{"formula": "PtCu2", "sg": "P-3m1", "case": "(10-10) surface, 4.6 Å film", "xc": "r2SCAN+D3(BJ)-ATM+SOC", "vacuum work function [eV]": 5.09}
{"formula": "(11-20) trigonal Co₄NiCu surface", "sg": "P3m1", "case": "3.7 Å thin film", "xc": "HSE06", "theoretical band gap [eV]": 0.00}